Formula	Case	Method	Remark	Optical (vertical) defect level for charge +1 → 0, referenced to the valence band edge of Si0.75Ge0.25 [eV]	Ionic relaxation energy in charge state 0 after a vertical transition from charge state +1 [eV]	1D configuration coordinate offset ΔQ, charge states +1/0 [amu^½ Å]
Pt on Si's site near the interface of pseudomorphic Si0.75Ge0.25 on Si(001)	2.1 Å deep in Si0.75Ge0.25, measured from interface 1, 4-fold coordinated by Si	hybrid DFT (HSE06)	one site in one model; one charge is only metastable	0.11	0.12	1.7